Crystal, Symmetry, Case, Theory, Mean density of states in a window of roughly ±0.2 eV centred on EF [states/eV per atom]
MoSbI, P-6m2, cell parameters taken from MoAsI, RPBE, 0.865